Calculated properties

Task: estimate the HSE06 result for the Ga-Cu pair (Ga_Si–Cu_i) in α-quartz SiO2 (space group No. 154) (charge -1, spin 1/2, about C1 symmetry, nucleus: Si with 4 O at 1.64 to 1.72 Å and 1 Cu at 2.34 Å, 2.34 Å from the atom with the most spin) (remark: this charge is never the stable one; the isotropic part lacks core polarization).
Answer: isotropic ²⁹Si hyperfine coupling a -300 MHz and axial ²⁹Si hyperfine coupling b (A∥ = a + 2b) -21.1 MHz

Task: estimate the DD-PBE0 on HSE06 geometries result for a Sc-for-Hf substitution (Sc_Hf) in hafnon (HfSiO4) (charge +1, spin 1, about C1 symmetry, nucleus: Si with 4 O at 1.60 to 1.67 Å, 3.28 Å from the atom with the most spin) (remark: a lower, rearranged state exists; the isotropic part lacks core polarization).
Answer: isotropic ²⁹Si hyperfine coupling a 12.9 MHz and axial ²⁹Si hyperfine coupling b (A∥ = a + 2b) -0.38 MHz

Q: What does r2SCAN on HSE06 geometries give for the F-Ga pair (F_C–Ga_Si) in 4H-SiC (4H polytype, charge +1, spin 1/2, on the hexagonal site of Si and the quasi-cubic site of C, about C1 symmetry, nucleus: Si with 4 C at 1.87 to 1.90 Å, 2.92 Å from the atom with the most spin) (remark: this charge is never the stable one; rough, as it's sensitive to the k-mesh; the isotropic part lacks core polarization)?
A: The isotropic ²⁹Si hyperfine coupling a is -40.5 MHz and the axial ²⁹Si hyperfine coupling b (A∥ = a + 2b) is -1.90 MHz.

Task: estimate the r2SCAN on HSE06 geometries result for the Sn-Ni pair (Sn_Si–Ni_i) in diamond cubic Si (charge +1, spin 1/2, about Cs symmetry, nucleus: Si with 3 Si at 2.34 to 2.36 Å, 1 Ni at 2.38 Å and 1 Sn at 2.66 Å, 2.38 Å from the atom with the most spin, mean of 2 alike) (remark: sensitive to the k-mesh; the isotropic part lacks core polarization).
Answer: isotropic ²⁹Si hyperfine coupling a 0.31 MHz and axial ²⁹Si hyperfine coupling b (A∥ = a + 2b) -4.01 MHz

Q: What does HSE06 give for the F-H pair (F_O–H_i) in zircon-type ZrSiO4 (charge -1, spin 1/2, about C1 symmetry, nucleus: Si with 1 H at 1.46 Å, 3 O at 1.65 to 1.68 Å and 1 F at 1.96 Å, 3.63 Å from the atom with the most spin) (remark: the isotropic part lacks core polarization)?
A: The isotropic ²⁹Si hyperfine coupling a is -62.8 MHz and the axial ²⁹Si hyperfine coupling b (A∥ = a + 2b) is -1.84 MHz.

Q: What does DD-PBE0 on HSE06 geometries give for a Tc-for-Si substitution (Tc_Si) in beta-Si3N4 (charge 0, spin 1/2, about Cs symmetry, nucleus: Si with 4 N at 1.71 to 1.75 Å, 3.27 Å from the atom with the most spin, mean of 2 alike) (remark: the isotropic part lacks core polarization)?
A: The isotropic ²⁹Si hyperfine coupling a is -23.1 MHz and the axial ²⁹Si hyperfine coupling b (A∥ = a + 2b) is -1.73 MHz.

Task: estimate the HSE06 result for the Fe-Si pair (Fe_Ga–Si_Ga) in β-Ga2O3 (space group No. 12) (charge +1, spin 5/2, on the Ga site with 4 O at a mean 1.84 Å and the Ga site with 6 O at a mean 2.00 Å, about Cs symmetry, nucleus: Si with 4 O at 1.65 Å, part of the defect, 3.29 Å from the atom with the most spin) (remark: the isotropic part lacks core polarization).
Answer: isotropic ²⁹Si hyperfine coupling a -0.69 MHz and axial ²⁹Si hyperfine coupling b (A∥ = a + 2b) -0.40 MHz

Q: What does PBEsol on HSE06 geometries give for vanadium (V, which isn't a vacancy) on Si's site in Si2N2O (space group Cmc21) (charge -2, spin 3/2, about C1 symmetry, nucleus: Si with 1 O at 1.64 Å and 3 N at 1.65 to 1.75 Å, 3.1 Å from the atom with the most spin) (remark: the isotropic part lacks core polarization)?
A: The isotropic ²⁹Si hyperfine coupling a is -12.2 MHz and the axial ²⁹Si hyperfine coupling b (A∥ = a + 2b) is -0.54 MHz.

Task: estimate the r2SCAN on HSE06 geometries result for a Nb-for-Si substitution (Nb_Si) in zinc-blende SiGe (space group No. 216) (an ordered alloy, charge -1, spin 1, about Td symmetry, nucleus: Si with 4 Ge at 2.39 to 2.40 Å, 7.87 Å from the atom with the most spin, mean of 12 alike) (remark: the isotropic part lacks core polarization).
Answer: isotropic ²⁹Si hyperfine coupling a -1.10 MHz and axial ²⁹Si hyperfine coupling b (A∥ = a + 2b) 0.07 MHz

Q: What does PBEsol on HSE06 geometries give for Si on Hf's site next to Ti on Hf's site in HfO2 (space group Pca21) (charge +1, spin 1/2, about C1 symmetry, nucleus: Si with 6 O at 1.77 to 1.86 Å, part of the defect, 1.83 Å from the atom with the most spin) (remark: a lower, rearranged state exists; the electron may be partly the host's own; the isotropic part lacks core polarization)?
A: The isotropic ²⁹Si hyperfine coupling a is 22.9 MHz and the axial ²⁹Si hyperfine coupling b (A∥ = a + 2b) is -0.30 MHz.